Simulation summary

When CaAuZnGa2 (space group Imm2) is calculated with DFT-r2SCAN, the ε′(633 nm) is -0.49 and the Im(ε) at 633 nm is 25.